Calculated properties

Crystal & Case & Functional & Remark & Result \\
\hline
interstitial H atom near the interface of Al₀.₂₅Ga₀.₇₅N strained in-plane to GaN(0001) & 2.7 Å into the GaN from interface 1, the Ga face, (0001), of GaN against Al0.25Ga0.75N, bonded to 1 N at charge +1, bonded to 3 Ga at charge -1, Fermi level at the VBM of GaN, against H2 molecules & DFT-r2SCAN & one site in one model; not checked against measurements & formation energy (charge 0) 2.93 eV; formation energy (charge -1) 4.42 eV \\
Si adatom on the Al-terminated (110) surface of Al₃Ti & - & rev-vdW-DF2 & this method missed its lab check & formation energy (against SiH4(g) and H2(g)) -0.25 eV \\